Q: What does r²SCAN give for rhombohedral Ta4C3 (space group R3m)?
A: The surface energy γ of the lowest-energy face in its most stable termination at the carbon-rich limit is 3.48 J/m².